Simulation summary

When a Nb-for-Hf substitution in CaY2HfP4 (space group P2/m) (1 in 4) is calculated with vdW-DF-cx, the density of states within about 0.4 eV of the Fermi level is 0.199 states/eV per atom.

We ran DFT (PBEsol) on Co substituting for Ni (next to 8 Ni and 4 Pt) in FePt3Ni12 (space group Fmmm) (1 in 24) and found that its density of states within about 0.4 eV of the Fermi level is 1.316 states/eV per atom, its spin polarisation near the Fermi level is -51.03 %, its net spin moment of the cell is 24.54 μB and its largest spin moment on one atom is 2.945 μB.